Calculated properties

1. layer of adsorbed PF3 on aluminum-terminated NiAl (100), in-plane cell area 1.0 nm²: RPBE//rev-vdW-DF2 (remark: not checked against measurements) mean adsorption energy (per adsorbate, negative for favorable adsorption) at a surface density of 1.0 nm⁻² -1.61 eV, mean adsorption energy (per adsorbate, negative for favorable adsorption) at a surface density of 2.0 nm⁻² -1.53 eV, mean adsorption energy (per adsorbate, negative for favorable adsorption) at a surface density of 3.0 nm⁻² -1.46 eV
2. standard-density a-SiO2 network prepared by the bond-switch technique, one H2 molecule, at one cell's limiting aperture, a ring window of 8 Si and 8 O atoms, centered 2.12 Å from the closest atom of the undeformed glass, nearest contact H–O 2.41 Å: r2SCAN+rVV10 (remark: this method missed its lab check on average over such films; the glass is a bond-switching model) ETS − E_gas for permeation (TS: highest point of the easiest path through the glass, gas: free-gas reference state) 0.30 eV, migration barrier from the lowest-energy site to the highest saddle point on the most favorable path through the glass 0.43 eV, permeation-barrier zero-point correction ΔE_ZPE 0.10 eV
3. bare Cu(111), reaction HfCl4 → HfCl3* + Cl* at a full inhibitor layer of acetylacetone (enol) (bound by Hacac → C5H7O2* + ½ H2; 2.7 per nm²), less one molecule per cell,, 1.48 nm² cell, gas at 10 Pa: transition-state theory on r2SCAN+rVV10 (remark: not checked against measurements; its electronic state is in doubt; with estimated vibrations) activation energy for reaction out of the adsorbed state from the Arrhenius equation at 250 °C 1.00 eV, lg(A/s⁻¹) for the forward reaction of the adsorbed reactant, T = 250 °C 13.1, log10[k(250 °C)/s⁻¹] for the adsorbed precursor state reacting 3.4, log10(forward TOF / s⁻¹) at 250 °C, without the back reaction 3.4
4. Mg at the Σ11 (332)[1-10] symmetric tilt grain boundary in bcc Mo, substituting on the most compressed Mo site, one solute atom per 0.93 nm²: r2SCAN (remark: this method missed its lab check) segregation energy ΔE_seg from a bulk Mo substitutional site (negative if bound) 0.36 eV
5. first intermediate along the pathway for aqueous Sc–O cleavage by H3PO4 in Sc2O3 modeled as the Sc(OH)F(H2O)-OSc(OH)2(H2O) cluster, 3 further explicit waters, etchant at 1 mol/L, a path on which the metal first binds the new group; at this point: with the bond whole and a new group other than water on the metal: B3LYP-D4/C-PCM Sc-O bond distance (bond to the leaving group) 2.138 Å
6. the fcc Cu(111) / about 10 Å of melt-quenched Ta3SiN2 / fcc Cu(111) junction, the lowest in energy of 3 small samples, listed from the bottom up, close-packed rows parallel, the two leads twinned: r2SCAN (remark: a learned potential made the glass) average Bader charge of N atoms in the interlayer -1.71 e, average Bader charge of Ta atoms in the interlayer 1.42 e, average Bader charge of Si atoms in the interlayer -0.49 e
7. BiPd3 [Pmma], r²SCAN geometry, cell setting with c < b < a: PBEsol Sharvin conductance per unit area through the (111) plane 0.384 ×10¹⁵ S/m²
8. amorphous In-Ga oxide (In:Ga = 3:1), In atom (bonded to 5 O and 1 H; to 5 O without the defect; 2.00 Å from the defect) at interstitial H (charge -1; as H on metal; nearest metals In at 1.8 Å, In at 2.0 Å, Ga at 2.8 Å, In at 3.0 Å and Ga at 3.7 Å): HSE06 on r2SCAN geometries (remark: such values missed their lab check, which had only other elements; a learned potential made the glass; usually not the lowest form at this charge) ¹¹⁵In C_Q 290 MHz